DFT results

Compound & System & Method & Remark & EA (bulk band edge, mean of both faces) [eV] \\
\hline
P-3m1 hexagonal La$_{2}$O$_{3}$ (01$\bar{1}$1) film, free-standing, 6 cation layers & ε$_{∥}$ = +2% (biaxial), both faces clean, (hkl) in the 3.9 × 3.9 × 6.1 Å setting & HSE06 on r²SCAN+rVV10 geometries & not checked against measurements; the k-mesh can miss a band edge & 0.38 \\